Simulation summary

DFT-r2SCAN run on RbCl [R3m], sulfur incorporated on the chlorine sublattice (S_Cl) (site 2 of 2), 1 out of 14 finished: total spin moment per cell = 1 Bohr magnetons